Computed values

Compound	Symmetry	System	Theory	Remark	Formation energy [eV]
rhombohedral intermetallic Ca₂IrRh₃	R3̄m, rhombohedral	neutral iridium vacancy (V_{Ir}), supercell size: 24 atoms, reference: pure elements	HSE	doubtful: it includes the strain energy of another functional's geometry	1.4